r²SCAN run on Hg3Ta4O12 [R3] finished: formation energy = -2.34 eV/atom
r²SCAN run on Li4CuZn2Ge2C6 [P-3m1] finished: formation energy = -0.14 eV/atom
r2SCAN+rVV10 run on ordered Cs0.5Na0.5GaSb4 [Pmn21] finished: formation energy = -0.26 eV/atom
r2SCAN+rVV10 run on In4GaN5 [I-4] finished: formation energy = -0.24 eV/atom
r2SCAN+rVV10 run on CsAgTe [C2/m] finished: formation energy = -0.75 eV/atom
PBEsol run on Zr2MoN2 [I4/mmm] finished: formation energy = -1.37 eV/atom
HSEsol run on zinc-blende Ge0.5Si0.5 [F-43m] finished: formation energy = 0.01 eV/atom
r2SCAN+rVV10 run on RbCu3Se2 [R-3m] finished: formation energy = -0.39 eV/atom
r²SCAN run on Ti6Os5Cd [P4/mmm] finished: formation energy = -0.66 eV/atom
r2SCAN+rVV10 run on Mn2SnTe4 [Pnma] finished: formation energy = -0.36 eV/atom
r2SCAN+rVV10 run on SiOF6 [Cm] finished: formation energy = -2.13 eV/atom
r2SCANh run on rock-salt germanium monosulfide [Fm-3m] finished: formation energy = -0.11 eV/atom; vs measured: GeS (orthorhombic, Pnma): formation enthalpy -69 kJ/mol
r2SCAN+U run on cubic BaFeO3 [Pm-3m] finished: formation energy = -2.16 eV/atom
r²SCAN run on YZrNbB6 [R3m] finished: formation energy = -0.86 eV/atom
r²SCAN run on BiSb3 [R-3m] finished: formation energy = 0.00 eV/atom
r²SCAN run on MgZr3C [Pm-3m] finished: formation energy = -0.41 eV/atom